Cd₂ZnTe₃ (Cc, No. 9) | r2SCAN + SOC | Seebeck coefficient at zero doping and 600 K with 1/τ(E) ∝ DOS(E) -934 μV K⁻¹ | Seebeck coefficient at zero doping and 900 K with 1/τ(E) ∝ DOS(E) -621 μV K⁻¹
C20H12FeN8Pt (P-1) | r2SCAN + SOC | Seebeck coefficient at zero doping and 900 K with 1/τ(E) ∝ DOS(E) 878 μV K⁻¹
CrP₂ (C2/m, No. 12) | r2SCAN + SOC (remark: The undoped crystal's own electrons and holes change the coefficient by 10 μV/K or more up to 10²¹ per cm³ at 300 K, up to 10²¹ at 600 K and up to 10²¹ at 900 K, and the second set's often at heavier doping and lower temperature too. Those values hang on the overlap, and on giving electrons and holes the same relaxation time. r2SCAN can close a real gap. HSE06 gives these bands no gap) | Seebeck coefficient at zero doping and 300 K with 1/τ(E) ∝ DOS(E) 7 μV K⁻¹ | Seebeck coefficient at zero doping and 600 K with 1/τ(E) ∝ DOS(E) 6 μV K⁻¹ | Seebeck coefficient at zero doping and 900 K with 1/τ(E) ∝ DOS(E) 1 μV K⁻¹
ordered In₀.₈₇₅Al₀.₁₂₅Sb (F4̄3m, No. 216) | r2SCAN + SOC (remark: The undoped crystal's own electrons and holes change the coefficient by 10 μV/K or more up to 10¹⁸ per cm³ at 300 K, up to 10¹⁹ at 600 K and up to 10¹⁹ at 900 K, and the second set's often at heavier doping and lower temperature too. Those values, of which some even have their sign reversed, hang on the gap, and on giving electrons and holes the same relaxation time. r2SCAN usually makes a gap too narrow. HSE06 gives these bands a gap of 0.38 eV) | Seebeck coefficient at zero doping and 300 K with 1/τ(E) ∝ DOS(E) -167 μV K⁻¹ | Seebeck coefficient at zero doping and 600 K with 1/τ(E) ∝ DOS(E) -76 μV K⁻¹ | Seebeck coefficient at zero doping and 900 K with 1/τ(E) ∝ DOS(E) -53 μV K⁻¹
Sr₃Ga₂P₄ (Pnnm, No. 58) | HSE06 + SOC | Seebeck coefficient at zero doping and 600 K with 1/τ(E) ∝ DOS(E) -107 μV K⁻¹ | Seebeck coefficient at zero doping and 900 K with 1/τ(E) ∝ DOS(E) -194 μV K⁻¹
Sr₈Sb₄OF₂ (I4/mmm, No. 139) | r2SCAN + SOC | Seebeck coefficient at zero doping and 600 K with 1/τ(E) ∝ DOS(E) -396 μV K⁻¹ | Seebeck coefficient at zero doping and 900 K with 1/τ(E) ∝ DOS(E) -229 μV K⁻¹
BaIn (Cmcm, No. 63) | r2SCAN + SOC (remark: The undoped crystal's own electrons and holes change the coefficient by 10 μV/K or more up to 10²¹ per cm³ at 300 K, up to 10²¹ at 600 K and up to 10²¹ at 900 K, and the second set's often at heavier doping and lower temperature too. Those values, of which some even have their sign reversed, hang on the overlap, and on giving electrons and holes the same relaxation time. r2SCAN can close a real gap. HSE06 gives these bands no gap) | Seebeck coefficient at zero doping and 300 K with 1/τ(E) ∝ DOS(E) -8 μV K⁻¹ | Seebeck coefficient at zero doping and 600 K with 1/τ(E) ∝ DOS(E) 7 μV K⁻¹ | Seebeck coefficient at zero doping and 900 K with 1/τ(E) ∝ DOS(E) 12 μV K⁻¹
ordered In₀.₅Ga₀.₅As₀.₅P₀.₅ (R3m, No. 160) | HSE06 + SOC | Seebeck coefficient at zero doping and 300 K with 1/τ(E) ∝ DOS(E) -962 μV K⁻¹ | Seebeck coefficient at zero doping and 600 K with 1/τ(E) ∝ DOS(E) -518 μV K⁻¹ | Seebeck coefficient at zero doping and 900 K with 1/τ(E) ∝ DOS(E) -352 μV K⁻¹